DFT results

Ca4NiSe6 [R-3c] by SCAN+rVV10 → formation enthalpy -1.58 eV/atom